Relaxed structures from a DFT study of Re on Al's site in Al7BN8 (Cm)

They can include metastable forms and reference structures, such as a clean host or a free molecule. Learned potentials proposed many of the starting structures, and made any amorphous part.

A periodic cell (Al104B15N120Re, charge -3, atomic moments summing to 0.9 μB), relaxed in r2SCAN with forces of up to 0.14 eV/Å left:
240
Lattice="9.7746 -9.1373 5.2844 -9.7746 -9.1373 -5.2844 4.8652 -9.1373 -10.5552" pbc="T T T"
Al -4.732 -16.737 -13.162
Al -0.032 -13.741 -13.171
Al 0.064 -22.856 -13.144
N -1.847 -19.771 -13.083
Al 0.046 -19.791 -13.145
Al -0.023 -16.745 -13.086
N -1.834 -17.086 -12.682
Al -2.366 -15.228 -12.464
N 0.817 -21.328 -12.299
N 0.658 -18.295 -12.276
N -4.235 -15.216 -12.268
N 0.836 -15.223 -12.285
B -2.462 -18.294 -12.143
N 2.979 -21.317 -10.694
N 2.981 -15.229 -10.681
N 3.161 -24.364 -10.557
Al -0.044 -18.287 -10.572
Al -4.881 -15.226 -10.574
N -1.778 -15.204 -10.583
Al 0.083 -15.221 -10.561
Al -0.024 -12.177 -10.577
N 3.127 -12.184 -10.553
N -1.92 -12.13 -10.63
Al 0.123 -21.327 -10.542
N -1.938 -18.358 -10.542
N 3.128 -18.271 -10.549
Al 2.525 -22.883 -9.658
Al 2.487 -19.766 -9.667
N 0.588 -16.777 -9.66
Al 2.468 -16.783 -9.672
Al -2.4 -16.707 -9.691
Al -2.404 -13.729 -9.687
N 0.601 -13.676 -9.654
Al 2.478 -13.672 -9.668
N 0.622 -10.679 -9.654
Al 2.508 -10.68 -9.669
N 5.529 -25.901 -9.638
N 5.476 -22.806 -9.636
N 0.609 -19.781 -9.645
N 5.48 -19.814 -9.638
N -4.287 -16.728 -9.643
N 5.491 -16.725 -9.643
N -4.288 -13.718 -9.644
N 5.489 -13.732 -9.643
N 5.483 -10.64 -9.633
Al 4.978 -22.851 -7.858
Al 0.066 -19.819 -7.872
Al 4.945 -19.774 -7.86
Al 9.825 -19.815 -7.86
Al 4.943 -16.758 -7.869
Al 0.052 -16.737 -7.886
Al 9.844 -16.743 -7.858
Al -4.819 -13.687 -7.871
Al 0.055 -13.711 -7.884
Al 4.946 -13.696 -7.868
Al -4.838 -10.657 -7.861
Al 4.959 -10.676 -7.854
Al 0.077 -10.637 -7.879
N 3.04 -22.968 -7.804
N 7.917 -19.845 -7.794
N 3.025 -19.667 -7.819
N 3.025 -16.876 -7.83
N -1.863 -16.616 -7.815
N 7.923 -16.613 -7.8
N 7.919 -13.859 -7.797
N -1.861 -13.825 -7.816
N 3.029 -13.579 -7.828
N -6.748 -10.799 -7.834
N 3.033 -10.784 -7.818
N -1.841 -10.519 -7.798
N 3.058 -7.486 -7.799
N 7.873 -22.512 -7.692
N 0.663 -21.324 -7.004
Al 2.507 -21.324 -6.996
N 5.671 -21.279 -6.999
B 7.334 -21.274 -6.977
N 10.41 -21.337 -7.01
N 0.804 -18.275 -7.04
B 2.443 -18.282 -7.023
N 5.532 -18.257 -6.996
N 10.594 -18.276 -7.016
Al 7.376 -18.245 -6.975
N -4.072 -15.226 -7.028
B -2.439 -15.226 -7.02
N 0.645 -15.225 -7.023
Al 2.485 -15.228 -7.021
N 5.701 -15.23 -7.024
B 7.345 -15.23 -7.011
N 10.437 -15.23 -6.998
B -7.318 -12.175 -7.01
N -4.236 -12.173 -7.004
Al -2.395 -12.173 -7.003
N 0.811 -12.176 -7.041
B 2.45 -12.163 -7.026
N 5.535 -12.2 -6.991
Al 7.381 -12.216 -6.976
N 5.673 -9.174 -6.973
N -4.05 -9.131 -7.033
B -2.434 -9.128 -7.005
N 0.668 -9.134 -6.999
Al 2.518 -9.128 -6.99
N 2.968 -18.279 -5.439
N 12.778 -18.27 -5.412
N -1.917 -15.226 -5.414
N 7.879 -15.234 -5.4
N -6.8 -12.2 -5.417
N 2.969 -12.168 -5.448
N -1.91 -9.121 -5.4
N 2.984 -6.092 -5.401
N 3.124 -21.319 -5.265
Al 5.003 -21.305 -5.255
Al 0.116 -18.277 -5.281
Al 4.87 -18.265 -5.282
Al 9.906 -18.268 -5.259
Al -0.019 -15.225 -5.306
N 3.126 -15.226 -5.303
Al 5.006 -15.229 -5.267
Al 9.784 -15.232 -5.278
Al -4.906 -12.173 -5.287
N -1.758 -12.172 -5.276
Al 0.114 -12.17 -5.287
Al 4.869 -12.195 -5.281
N -6.605 -9.24 -5.342
Al -4.777 -9.161 -5.28
Al -9.698 -9.103 -5.277
Al -0.009 -9.127 -5.286
Al 0.121 -6.096 -5.263
N 8.024 -18.257 -5.248
N 8.016 -12.21 -5.24
Al 4.999 -9.15 -5.237
N 3.122 -9.142 -5.248
N 0.606 -19.819 -4.375
Al 2.488 -19.827 -4.38
N 5.484 -19.753 -4.352
Al -2.392 -16.786 -4.382
N 5.504 -16.77 -4.37
Al 7.381 -16.774 -4.362
N 0.601 -16.725 -4.399
Al 2.486 -16.724 -4.412
N 10.413 -16.725 -4.36
Al 12.316 -16.713 -4.368
N -4.277 -13.68 -4.373
Al -2.396 -13.664 -4.386
N 0.593 -13.72 -4.404
Al 2.473 -13.716 -4.446
N 5.505 -13.69 -4.368
Al 7.38 -13.696 -4.358
N 10.403 -13.736 -4.361
N -4.255 -10.697 -4.363
Al -2.391 -10.684 -4.374
Al -7.273 -10.604 -4.358
N 0.608 -10.633 -4.371
Al 2.491 -10.634 -4.365
N -4.337 -7.611 -4.366
Al -2.456 -7.573 -4.364
N 0.62 -7.638 -4.364
Al 2.5 -7.642 -4.372
N 0.616 -4.546 -4.368
Al 2.5 -4.54 -4.377
Al 7.369 -19.739 -4.348
N 5.467 -10.713 -4.337
Al 7.353 -10.748 -4.312
Re -6.801 -7.351 -4.188
N 3.03 -13.75 -2.67
Al 0.077 -16.758 -2.608
Al 9.862 -16.761 -2.586
N 3.043 -16.657 -2.62
Al 4.943 -16.736 -2.587
Al 0.065 -13.682 -2.613
Al 4.938 -13.724 -2.589
Al 9.857 -13.701 -2.584
Al 0.08 -10.674 -2.587
Al 4.937 -10.664 -2.563
Al 0.068 -7.602 -2.591
Al 4.959 -7.626 -2.585
Al 0.077 -4.579 -2.587
N -1.843 -16.88 -2.547
N 7.944 -16.869 -2.524
N -1.849 -13.572 -2.547
N 7.938 -13.592 -2.516
N -1.831 -10.784 -2.536
N 7.921 -10.812 -2.492
N 3.025 -10.532 -2.511
N 3.042 -7.739 -2.527
N -1.842 -7.492 -2.537
N -1.828 -4.694 -2.531
N 3.04 -4.454 -2.533
N 0.789 -15.211 -1.812
B 2.438 -15.131 -1.827
N 0.659 -18.267 -1.744
Al 2.501 -18.248 -1.719
Al -2.355 -15.229 -1.715
N 5.554 -15.232 -1.73
Al 7.38 -15.233 -1.697
N 10.6 -15.232 -1.734
B 12.246 -15.235 -1.724
B -2.423 -12.183 -1.73
N 0.66 -12.184 -1.729
Al 2.503 -12.21 -1.684
N 5.705 -12.193 -1.729
B 7.341 -12.191 -1.7
Al -2.386 -9.139 -1.72
N 0.823 -9.134 -1.745
B 2.456 -9.146 -1.72
N 5.54 -9.142 -1.72
Al 7.38 -9.138 -1.72
B -2.438 -6.088 -1.726
N 0.665 -6.094 -1.724
Al 2.507 -6.094 -1.71
Al -2.395 -3.055 -1.722
N 0.824 -3.045 -1.748
N 2.998 -14.992 -0.486
N 7.881 -12.19 -0.117
N 2.979 -9.142 -0.123
Al 0.231 -15.241 0.014
Al 4.804 -15.176 -0.008
N 8.018 -15.237 0.031
Al 0.024 -12.192 -0.001
Al 4.985 -12.192 0.031
Al 9.774 -12.186 -0.004
Al 0.138 -9.137 0.014
Al 4.876 -9.144 -0.002
N 8.014 -9.14 0.009
Al 0.006 -6.091 -0.007
N 3.139 -6.098 0.018
Al 5.014 -6.091 0.014
Al 0.142 -3.039 0.013
N 3.123 -12.205 0.051
N 5.525 -13.708 0.916
Al 7.374 -13.74 0.917
Al 2.5 -10.717 0.926
N 5.504 -10.633 0.914
Al 7.38 -10.635 0.905
Al 2.506 -7.589 0.91
N 5.5 -7.641 0.912
Al 2.505 -4.6 0.907
Al 2.528 -13.843 0.997
Al 9.85 -10.643 2.696
N 7.933 -10.541 2.746
B 7.364 -9.136 3.556

A periodic cell (Al104B15N120Re, charge -1, atomic moments summing to 2.6 μB), relaxed in r2SCAN with forces of up to 0.17 eV/Å left:
240
Lattice="9.7746 -9.1373 5.2844 -9.7746 -9.1373 -5.2844 4.8652 -9.1373 -10.5552" pbc="T T T"
Al 0.057 -22.859 -13.144
Al 0.053 -19.797 -13.136
N -1.854 -19.731 -13.07
Al 0.034 -16.76 -13.085
Al -4.804 -16.742 -13.124
Al 0.019 -13.693 -13.141
N -1.843 -17.053 -12.808
Al -2.373 -15.228 -12.361
N 0.809 -21.33 -12.294
N 0.653 -18.292 -12.264
N -4.233 -15.225 -12.272
N 0.806 -15.219 -12.29
B -2.44 -18.328 -12.196
N 2.971 -21.324 -10.687
N 2.965 -15.227 -10.684
N -1.922 -12.156 -10.656
N -1.926 -18.339 -10.596
Al -0.03 -18.292 -10.55
Al -4.891 -15.229 -10.565
N -1.774 -15.221 -10.566
Al -0.024 -12.175 -10.564
N 3.134 -24.366 -10.547
Al 0.116 -21.329 -10.537
N 3.123 -18.276 -10.54
Al 0.094 -15.225 -10.541
N 3.126 -12.178 -10.544
Al 2.486 -19.772 -9.654
N 0.593 -16.779 -9.65
Al 2.473 -16.785 -9.66
Al -2.401 -16.721 -9.671
Al -2.405 -13.736 -9.67
Al 2.478 -13.668 -9.659
Al 2.492 -10.682 -9.657
N 5.491 -25.879 -9.625
Al 2.496 -22.879 -9.65
N 5.49 -22.811 -9.638
N 0.607 -19.786 -9.636
N 5.481 -19.819 -9.638
N -4.286 -16.731 -9.643
N 5.484 -16.724 -9.642
N -4.288 -13.726 -9.643
N 0.599 -13.676 -9.649
N 5.483 -13.73 -9.642
N 0.61 -10.678 -9.646
N 5.488 -10.627 -9.632
Al 4.963 -22.854 -7.859
Al 0.064 -19.818 -7.862
Al 4.945 -19.782 -7.859
Al 9.825 -19.806 -7.855
Al 4.942 -16.762 -7.866
Al 0.054 -16.741 -7.874
Al 9.833 -16.741 -7.859
Al -4.823 -13.692 -7.867
Al 0.056 -13.714 -7.874
Al 4.943 -13.697 -7.866
Al -4.832 -10.667 -7.866
Al 4.95 -10.676 -7.853
Al 0.066 -10.642 -7.87
N 3.033 -22.971 -7.803
N 7.912 -19.884 -7.796
N 3.026 -19.674 -7.81
N 3.024 -16.878 -7.819
N -1.862 -16.624 -7.814
N 7.915 -16.621 -7.803
N -1.86 -13.83 -7.815
N 7.914 -13.848 -7.801
N 3.026 -13.578 -7.819
N -6.745 -10.79 -7.824
N 3.029 -10.783 -7.811
N -1.851 -10.527 -7.801
N 3.036 -7.492 -7.8
N 7.897 -22.595 -7.731
N 0.655 -21.325 -6.996
Al 2.497 -21.324 -6.989
N 5.684 -21.302 -7.008
B 7.332 -21.296 -6.986
N 10.419 -21.317 -6.994
N 0.806 -18.276 -7.031
B 2.441 -18.281 -7.014
N 5.53 -18.267 -6.998
Al 7.372 -18.26 -6.98
N 10.587 -18.271 -7.013
N -4.074 -15.229 -7.026
B -2.443 -15.23 -7.014
N 0.646 -15.228 -7.015
Al 2.486 -15.228 -7.01
N 5.697 -15.231 -7.024
B 7.333 -15.232 -7.007
N 10.424 -15.231 -6.995
B -7.322 -12.178 -7.008
N -4.238 -12.178 -7.002
Al -2.397 -12.181 -6.998
N 0.81 -12.179 -7.033
B 2.444 -12.172 -7.016
N 5.532 -12.195 -6.995
Al 7.375 -12.21 -6.974
N 5.682 -9.164 -6.986
N -4.056 -9.132 -7.038
B -2.439 -9.133 -7.013
N 0.652 -9.135 -6.995
Al 2.497 -9.138 -6.984
N 2.968 -18.279 -5.426
N 12.762 -18.265 -5.399
N -1.917 -15.229 -5.414
N 7.865 -15.235 -5.402
N -6.799 -12.191 -5.409
N 2.968 -12.173 -5.431
N -1.928 -9.125 -5.397
N 2.976 -6.092 -5.401
N 3.123 -21.321 -5.261
Al 5.002 -21.314 -5.258
Al 0.117 -18.277 -5.273
Al 4.868 -18.271 -5.284
N 8.015 -18.267 -5.253
Al 9.892 -18.271 -5.258
Al -0.018 -15.228 -5.299
N 3.126 -15.227 -5.291
Al 5.003 -15.23 -5.269
Al 9.764 -15.231 -5.279
Al -4.902 -12.18 -5.284
N -1.758 -12.181 -5.273
Al 0.116 -12.176 -5.278
Al 4.867 -12.191 -5.283
N -6.581 -9.217 -5.325
Al -4.745 -9.169 -5.285
Al -0.02 -9.131 -5.282
N 3.121 -9.14 -5.252
Al 0.11 -6.094 -5.26
N 8.013 -12.205 -5.245
Al 4.998 -9.15 -5.242
N 0.604 -19.821 -4.368
Al 2.486 -19.829 -4.376
N 5.484 -19.764 -4.357
Al 7.367 -19.753 -4.358
Al -2.396 -16.785 -4.379
N 5.496 -16.774 -4.371
Al 7.374 -16.78 -4.368
N 0.601 -16.726 -4.386
Al 2.484 -16.723 -4.407
N 10.387 -16.726 -4.357
Al 12.272 -16.715 -4.364
N -4.278 -13.683 -4.37
Al -2.398 -13.672 -4.383
N 0.597 -13.726 -4.39
Al 2.477 -13.726 -4.424
N 5.499 -13.687 -4.37
Al 7.376 -13.691 -4.363
N 10.385 -13.738 -4.355
N -4.259 -10.697 -4.356
Al -2.389 -10.697 -4.368
Al -7.27 -10.613 -4.361
N 0.601 -10.632 -4.368
Al 2.484 -10.632 -4.368
N -4.371 -7.593 -4.359
Al -2.44 -7.576 -4.365
N 0.604 -7.637 -4.363
Al 2.488 -7.645 -4.37
N 0.605 -4.547 -4.363
Al 2.489 -4.538 -4.372
N 5.476 -10.706 -4.344
Al 7.36 -10.734 -4.33
Re -7.074 -7.432 -4.233
Al 0.073 -16.758 -2.601
Al 9.845 -16.762 -2.58
Al 4.948 -16.737 -2.594
N 3.038 -16.637 -2.593
N 3.033 -13.787 -2.621
Al 0.064 -13.684 -2.607
Al 4.947 -13.716 -2.596
Al 9.845 -13.698 -2.578
Al 0.075 -10.672 -2.584
Al 4.941 -10.657 -2.57
Al 0.06 -7.602 -2.588
Al 4.953 -7.628 -2.583
Al 0.07 -4.578 -2.583
N -1.845 -16.877 -2.538
N 7.929 -16.873 -2.524
N -1.85 -13.577 -2.54
N 7.927 -13.587 -2.517
N -1.84 -10.789 -2.528
N 7.919 -10.804 -2.5
N 3.028 -10.534 -2.519
N 3.035 -7.74 -2.526
N -1.863 -7.49 -2.534
N -1.845 -4.692 -2.526
N 3.034 -4.447 -2.527
N 0.802 -15.215 -1.788
B 2.453 -15.18 -1.823
N 0.662 -18.264 -1.726
Al 2.504 -18.256 -1.72
Al -2.372 -15.228 -1.715
N 5.549 -15.228 -1.73
Al 7.383 -15.231 -1.705
N 10.589 -15.231 -1.73
B 12.228 -15.23 -1.714
B -2.428 -12.189 -1.726
N 0.659 -12.184 -1.726
Al 2.501 -12.198 -1.701
N 5.702 -12.19 -1.732
B 7.337 -12.187 -1.708
Al -2.381 -9.146 -1.709
N 0.817 -9.134 -1.743
B 2.45 -9.141 -1.723
N 5.537 -9.141 -1.718
Al 7.378 -9.139 -1.712
B -2.438 -6.084 -1.722
N 0.655 -6.093 -1.723
Al 2.497 -6.093 -1.709
Al -2.384 -3.041 -1.713
N 0.82 -3.043 -1.743
N 2.993 -15.091 -0.399
N 7.867 -12.188 -0.113
N 2.977 -9.141 -0.125
Al 0.036 -18.257 0.002
Al 0.16 -15.209 -0.001
Al 4.852 -15.184 -0.017
N 8 -15.234 0.03
Al 0.013 -12.186 -0.003
N 3.131 -12.198 0.033
Al 4.999 -12.18 0.025
Al 9.764 -12.186 0.003
Al 0.135 -9.137 0.017
Al 4.876 -9.14 -0.001
N 8.015 -9.139 0.015
Al -0.001 -6.09 -0.005
N 3.135 -6.096 0.017
Al 5.012 -6.093 0.016
Al 0.14 -3.037 0.018
N 5.5 -13.718 0.925
Al 7.373 -13.735 0.919
Al 2.498 -10.706 0.917
N 5.501 -10.631 0.92
Al 7.38 -10.628 0.911
Al 2.499 -7.587 0.908
N 5.498 -7.641 0.916
Al 2.5 -4.601 0.907
Al 2.529 -13.754 0.952
Al 9.85 -10.642 2.7
N 7.933 -10.531 2.754
B 7.354 -9.131 3.556

A periodic cell (Al104B15N120Re, charge +1, atomic moments summing to 0.9 μB), relaxed in r2SCAN:
240
Lattice="9.7746 -9.1373 5.2844 -9.7746 -9.1373 -5.2844 4.8652 -9.1373 -10.5552" pbc="T T T"
Al 0.061 -22.858 -13.137
Al 0.064 -19.794 -13.13
N -1.861 -19.675 -13.076
Al -4.824 -16.736 -13.114
Al 0.1 -16.749 -13.096
Al 0.062 -13.685 -13.133
N -1.839 -16.91 -12.946
N 0.809 -21.324 -12.289
N 0.65 -18.281 -12.266
N -4.229 -15.222 -12.269
N 0.81 -15.213 -12.283
B -2.466 -18.329 -12.221
Al -2.396 -15.181 -12.223
N 2.97 -21.323 -10.675
N -1.92 -18.293 -10.659
N 2.968 -15.225 -10.677
N -1.915 -12.18 -10.679
Al -4.901 -15.226 -10.551
Al -0.013 -12.176 -10.554
N 3.137 -24.369 -10.532
Al 0.119 -21.324 -10.531
Al -0.015 -18.282 -10.547
N 3.126 -18.273 -10.531
N -1.755 -15.224 -10.515
Al 0.123 -15.221 -10.52
N 3.128 -12.175 -10.533
N 5.531 -25.88 -9.623
Al 2.485 -22.876 -9.643
N 5.498 -22.807 -9.633
N 0.605 -19.776 -9.633
Al 2.486 -19.765 -9.643
N 5.489 -19.819 -9.636
N 0.602 -16.779 -9.638
Al 2.485 -16.783 -9.644
N -4.281 -16.726 -9.639
Al -2.401 -16.722 -9.636
N 5.487 -16.722 -9.636
N -4.279 -13.729 -9.638
Al -2.398 -13.729 -9.632
N 0.607 -13.672 -9.633
Al 2.487 -13.666 -9.643
N 5.489 -13.726 -9.636
N 0.607 -10.678 -9.637
Al 2.486 -10.686 -9.644
N 5.494 -10.624 -9.633
Al 4.948 -22.85 -7.854
Al 0.067 -19.811 -7.855
Al 4.949 -19.782 -7.858
Al 9.835 -19.802 -7.85
Al 4.949 -16.762 -7.859
Al 0.066 -16.74 -7.857
Al 9.834 -16.739 -7.853
Al -4.817 -13.694 -7.86
Al 0.069 -13.714 -7.856
Al 4.95 -13.694 -7.857
Al -4.811 -10.678 -7.876
Al 4.943 -10.675 -7.852
Al 0.071 -10.646 -7.86
N 3.035 -22.971 -7.799
N 7.92 -22.708 -7.792
N 7.916 -19.919 -7.797
N 3.033 -19.674 -7.8
N 3.032 -16.876 -7.802
N -1.851 -16.627 -7.798
N 7.917 -16.625 -7.799
N -1.849 -13.828 -7.796
N 7.918 -13.833 -7.799
N 3.033 -13.577 -7.801
N -6.728 -10.792 -7.816
N 3.032 -10.78 -7.801
N -1.845 -10.532 -7.804
N 3.041 -7.492 -7.802
N -4.05 -9.137 -7.051
N 0.655 -21.322 -6.991
Al 2.495 -21.321 -6.983
N 5.702 -21.317 -7.014
B 7.329 -21.302 -6.987
N 10.422 -21.313 -6.986
N 0.818 -18.275 -7.017
B 2.448 -18.275 -7.002
N 5.539 -18.272 -6.996
Al 7.379 -18.269 -6.981
N 10.589 -18.27 -7.006
N -4.067 -15.228 -7.019
B -2.436 -15.229 -6.997
N 0.655 -15.228 -6.997
Al 2.495 -15.228 -6.988
N 5.702 -15.228 -7.018
B 7.332 -15.231 -6.997
N 10.423 -15.23 -6.985
B -7.317 -12.191 -7.01
N -4.227 -12.181 -6.998
Al -2.385 -12.181 -6.983
N 0.819 -12.179 -7.017
B 2.448 -12.18 -7
N 5.539 -12.182 -6.993
Al 7.379 -12.197 -6.973
B -2.425 -9.136 -7.023
N 0.649 -9.134 -6.989
Al 2.49 -9.138 -6.979
N 5.697 -9.146 -6.999
N 2.978 -18.276 -5.404
N 12.757 -18.264 -5.386
N -1.908 -15.23 -5.401
N 7.86 -15.228 -5.398
N -6.783 -12.191 -5.408
N 2.975 -12.175 -5.405
N -1.933 -9.133 -5.397
N 2.976 -6.092 -5.398
N 3.133 -21.325 -5.259
Al 5.009 -21.32 -5.257
Al 0.126 -18.274 -5.26
Al 4.878 -18.273 -5.282
N 8.017 -18.272 -5.255
Al 9.892 -18.27 -5.252
Al -0.009 -15.228 -5.282
N 3.134 -15.225 -5.263
Al 5.011 -15.226 -5.262
Al 9.758 -15.228 -5.272
Al -4.882 -12.195 -5.281
N -1.746 -12.186 -5.259
Al 0.129 -12.181 -5.262
Al 4.874 -12.182 -5.277
N -6.546 -9.214 -5.315
Al -4.655 -9.181 -5.292
Al -9.762 -9.132 -5.281
Al -0.018 -9.133 -5.276
N 3.126 -9.133 -5.254
Al 0.118 -6.09 -5.255
N 8.016 -12.185 -5.249
Al 4.999 -9.14 -5.241
N 0.614 -19.821 -4.356
Al 2.494 -19.833 -4.379
N 5.498 -19.772 -4.365
Al 7.378 -19.761 -4.366
Al -2.392 -16.783 -4.369
N 5.496 -16.774 -4.364
Al 7.378 -16.781 -4.368
N 0.613 -16.726 -4.363
Al 2.492 -16.719 -4.385
N 10.38 -16.724 -4.35
Al 12.255 -16.716 -4.359
N -4.269 -13.687 -4.36
Al -2.389 -13.677 -4.37
N 0.611 -13.729 -4.365
Al 2.489 -13.731 -4.386
N 5.496 -13.679 -4.36
Al 7.377 -13.677 -4.363
Al -7.28 -10.671 -4.363
Al -2.372 -10.708 -4.355
N 5.491 -10.688 -4.352
N 0.604 -10.63 -4.36
Al 2.487 -10.623 -4.368
N -4.346 -7.6 -4.363
Al -2.401 -7.577 -4.364
N 0.601 -7.637 -4.357
Al 2.484 -7.644 -4.365
N 0.606 -4.543 -4.358
Al 2.489 -4.536 -4.367
N 10.381 -13.735 -4.35
N -4.253 -10.707 -4.35
Al 7.371 -10.707 -4.346
Re -7.072 -7.608 -4.327
Al 0.069 -16.762 -2.588
Al 9.843 -16.761 -2.573
Al 4.96 -16.735 -2.591
Al 0.067 -13.683 -2.592
Al 4.959 -13.713 -2.586
Al 9.842 -13.694 -2.573
Al 0.08 -10.668 -2.577
Al 4.953 -10.646 -2.576
Al 0.068 -7.6 -2.58
Al 4.956 -7.624 -2.576
Al 0.075 -4.578 -2.578
N -1.841 -16.876 -2.523
N 7.928 -16.875 -2.52
N 3.037 -16.624 -2.533
N 3.036 -13.823 -2.545
N -1.845 -13.579 -2.523
N 7.925 -13.58 -2.517
N -1.837 -10.787 -2.516
N 7.923 -10.788 -2.51
N 3.037 -10.53 -2.525
N 3.037 -7.737 -2.524
N -1.862 -7.487 -2.526
N -1.842 -4.689 -2.519
N 3.038 -4.443 -2.522
Al 2.498 -18.287 -1.755
N 0.819 -15.222 -1.756
B 2.433 -15.203 -1.79
N 0.669 -18.268 -1.71
Al -2.377 -15.229 -1.705
N 5.547 -15.228 -1.718
Al 7.39 -15.226 -1.707
N 10.591 -15.228 -1.727
B 12.223 -15.224 -1.708
B -2.425 -12.186 -1.717
N 0.664 -12.182 -1.717
Al 2.503 -12.176 -1.71
N 5.707 -12.182 -1.735
B 7.34 -12.181 -1.713
Al -2.373 -9.144 -1.698
N 0.822 -9.132 -1.738
B 2.454 -9.131 -1.722
N 5.544 -9.136 -1.714
Al 7.385 -9.137 -1.696
B -2.422 -6.078 -1.712
N 0.658 -6.091 -1.717
Al 2.5 -6.092 -1.704
Al -2.378 -3.038 -1.702
N 0.829 -3.042 -1.736
N 2.991 -15.147 -0.22
N 7.867 -12.18 -0.114
N 2.985 -9.131 -0.125
Al 0.141 -15.199 0.009
Al 4.905 -15.193 -0.003
N 8.005 -15.228 0.03
Al 0.002 -12.174 -0.002
N 3.148 -12.166 0.016
Al 5.026 -12.169 0.023
Al 9.767 -12.18 0.007
Al 0.138 -9.133 0.022
Al 4.885 -9.133 0.003
N 8.025 -9.136 0.028
Al 0.003 -6.088 0.002
N 3.142 -6.093 0.018
Al 5.019 -6.095 0.023
Al 0.135 -3.043 0.02
N 5.505 -13.72 0.929
Al 7.39 -13.727 0.921
Al 2.505 -13.626 0.929
Al 2.504 -10.677 0.911
N 5.505 -10.627 0.926
Al 7.386 -10.622 0.919
Al 2.503 -7.58 0.912
N 5.503 -7.64 0.924
Al 2.504 -4.61 0.914
Al 9.849 -10.647 2.705
N 7.936 -10.529 2.765
B 7.352 -9.131 3.563
